cubic trimolybdenum silicide (Pm-3n, no. 223), structure type Cr3Si, shear plane (001), shear direction [110], other σij = 0 by DFT-r2SCAN → separation of the molybdenum–silicon neighbours most extended by the load when sheared to 17.5% strain 2.936 Å, separation of the molybdenum–silicon neighbours most extended by the load when sheared to 21% strain 2.993 Å, separation of the molybdenum–silicon neighbours most extended by the load when sheared to 24.5% strain 3.051 Å, separation of the molybdenum–silicon neighbours most extended by the load when sheared to 28% strain 3.111 Å, separation of the molybdenum–silicon neighbours most extended by the load when sheared to 31.5% strain 3.169 Å, separation of the molybdenum–silicon neighbours most extended by the load when sheared to 35% strain 3.203 Å